Computed values

Q: What does CCSD(T)//ωB97X-D3(BJ) give for the gas-phase dissociation MeNH2 → NHMe + H (parent molecule: methylamine) (remark: not checked against measurements)?
A: The 0 K bond dissociation energy is 4.21 eV.

Q: What does CCSD(T)//ωB97X-D3(BJ) give for the gas-phase dissociation acac → CH3CCHC(O)CH3 + O (parent molecule: the neutral radical of the acetylacetonato ligand) (remark: not checked against measurements)?
A: The 0 K bond dissociation energy is 5.38 eV.

Q: What does CCSD(T)//ωB97X-D3(BJ) give for cleavage of the ZnCl–GeH₃ bond in gas-phase Zn(GeH₃)Cl (remark: not checked against measurements)?
A: The 0 K bond dissociation energy is 3.05 eV.

Task: estimate the PBE0-D3(BJ)//ωB97X-D3(BJ) result for the gas-phase dissociation In(CH2Ph)Cl2 → In(CH2Ph)Cl + Cl (remark: not checked against measurements).
Answer: 0 K bond dissociation energy 3.68 eV

Q: What does r2SCAN-D4//ωB97X-D3(BJ) give for the gas-phase dissociation Ta(NtBu)(OH)2 → Ta(NtBu)(OH) + OH (remark: not checked against measurements)?
A: The 0 K bond dissociation energy is 5.56 eV.

Task: estimate the ωB97M-V//ωB97X-D3(BJ) result for O atom loss from gaseous TeOBr to form TeBr (remark: not checked against measurements).
Answer: 0 K bond dissociation energy 3.38 eV

Task: estimate the r2SCAN-D4//ωB97X-D3(BJ) result for the gas-phase dissociation SiHEt2 → SiHEt + C2H5 (remark: not checked against measurements).
Answer: 0 K bond dissociation energy 2.61 eV

Task: estimate the PBE0-D3(BJ)//ωB97X-D3(BJ) result for the gas-phase dissociation AlCl3(py) → AlCl2(py) + Cl (py: pyridine) (remark: not checked against measurements).
Answer: 0 K bond dissociation energy 5.21 eV

Q: What does B2GP-PLYP-D3(BJ)//ωB97X-D3(BJ) give for the gas-phase dissociation PHMe2 → PHMe + CH3 (remark: not checked against measurements)?
A: The 0 K bond dissociation energy is 2.97 eV.

Q: What does ωB97M-V//ωB97X-D3(BJ) give for the gas-phase dissociation ZnMe(iBu) → Zn(iBu) + CH3 (remark: not checked against measurements)?
A: The 0 K bond dissociation energy is 3.13 eV.

Q: What does B2GP-PLYP-D3(BJ)//ωB97X-D3(BJ) give for the gas-phase dissociation SiHMeCl → SiMeCl + H (remark: not checked against measurements)?
A: The 0 K bond dissociation energy is 2.43 eV.

Task: estimate the ωB97M-V//ωB97X-D3(BJ) result for the gas-phase dissociation ZrCl2(OMe) → ZrCl2 + OCH3 (remark: not checked against measurements).
Answer: 0 K bond dissociation energy 5.23 eV

Task: estimate the r2SCAN-D4//ωB97X-D3(BJ) result for cleavage of the CoCl–CO bond in gas-phase CoCl(CO) (remark: not checked against measurements).
Answer: 0 K bond dissociation energy 2.33 eV

Q: What does r2SCAN-D4//ωB97X-D3(BJ) give for H atom loss from gaseous MoH₂Cl to form MoHCl (remark: not checked against measurements)?
A: The 0 K bond dissociation energy is 2.48 eV.

Task: estimate the B2GP-PLYP-D3(BJ)//ωB97X-D3(BJ) result for the gas-phase dissociation SiCl3(OPh) → SiCl2(OPh) + Cl (remark: not checked against measurements).
Answer: 0 K bond dissociation energy 4.75 eV

Task: estimate the PBE0-D3(BJ)//ωB97X-D3(BJ) result for the gas-phase dissociation TaCpCl4 → TaCpCl3 + Cl (remark: not checked against measurements).
Answer: 0 K bond dissociation energy 3.32 eV

Q: What does B2GP-PLYP-D3(BJ)//ωB97X-D3(BJ) give for cleavage of the Ir(CO)–C₂H₄ bond in gas-phase Ir(C₂H₄)(CO) (remark: not checked against measurements)?
A: The 0 K bond dissociation energy is 1.71 eV.

Task: estimate the r2SCAN-D4//ωB97X-D3(BJ) result for Br atom loss from gaseous MnBr(CO)₃ to form Mn(CO)₃ (remark: not checked against measurements).
Answer: 0 K bond dissociation energy 3.80 eV

Q: What does PBE0-D3(BJ)//ωB97X-D3(BJ) give for the gas-phase dissociation YEtCl2 → YCl2 + C2H5 (remark: not checked against measurements)?
A: The 0 K bond dissociation energy is 2.71 eV.

Task: estimate the B2GP-PLYP-D3(BJ)//ωB97X-D3(BJ) result for cleavage of the V(NH₂)₃–NH₂ bond in gas-phase V(NH₂)₄ (remark: not checked against measurements).
Answer: 0 K bond dissociation energy 3.44 eV

Task: estimate the ωB97M-V//ωB97X-D3(BJ) result for cleavage of the Co(NH₂)–NH₂ bond in gas-phase Co(NH₂)₂ (remark: not checked against measurements; spin-contaminated).
Answer: 0 K bond dissociation energy 3.46 eV

Q: What does r2SCAN-D4//ωB97X-D3(BJ) give for cleavage of the Ru(CO)₂(N₂)–CO bond in gas-phase Ru(CO)₃(N₂) (remark: not checked against measurements)?
A: The 0 K bond dissociation energy is 1.91 eV.

Q: What does ωB97M-V//ωB97X-D3(BJ) give for the gas-phase dissociation AuMe(N2) → Au(N2) + CH3 (remark: not checked against measurements; a ligand is only loosely held, with no true bond)?
A: The 0 K bond dissociation energy is 3.09 eV.

Task: estimate the r2SCAN-D4//ωB97X-D3(BJ) result for Cl atom loss from gaseous SbO₂Cl to form SbO₂ (remark: not checked against measurements).
Answer: 0 K bond dissociation energy 2.56 eV

Q: What does ωB97M-V//ωB97X-D3(BJ) give for the gas-phase dissociation AuCl(NH3) → Au(NH3) + Cl (remark: not checked against measurements)?
A: The 0 K bond dissociation energy is 4.41 eV.

Q: What does ωB97M-V//ωB97X-D3(BJ) give for the gas-phase dissociation GeCl2(NMe2)2 → GeCl2(NMe2) + NMe2 (remark: not checked against measurements)?
A: The 0 K bond dissociation energy is 3.00 eV.

Q: What does B2GP-PLYP-D3(BJ)//ωB97X-D3(BJ) give for the gas-phase dissociation PtCl2 → PtCl + Cl (remark: not checked against measurements)?
A: The 0 K bond dissociation energy is 3.49 eV.

Q: What does PBE0-D3(BJ)//ωB97X-D3(BJ) give for the gas-phase dissociation InEt2 → InEt + C2H5 (remark: not checked against measurements)?
A: The 0 K bond dissociation energy is 0.92 eV.

Task: estimate the r2SCAN-D4//ωB97X-D3(BJ) result for the gas-phase dissociation Me2NNH2 → NMe2 + NH2 (parent molecule: 1,1-dimethylhydrazine) (remark: not checked against measurements).
Answer: 0 K bond dissociation energy 2.24 eV

Q: What does PBE0-D3(BJ)//ωB97X-D3(BJ) give for the gas-phase dissociation GaMe(OMe)2 → GaMe(OMe) + OCH3 (remark: not checked against measurements)?
A: The 0 K bond dissociation energy is 3.63 eV.

Q: What does r2SCAN-D4//ωB97X-D3(BJ) give for the gas-phase dissociation GaHI2 → GaHI + I (remark: not checked against measurements)?
A: The 0 K bond dissociation energy is 2.99 eV.

Q: What does B2GP-PLYP-D3(BJ)//ωB97X-D3(BJ) give for the gas-phase dissociation WO(OMe)2 → WO(OMe) + OCH3 (remark: not checked against measurements)?
A: The 0 K bond dissociation energy is 5.10 eV.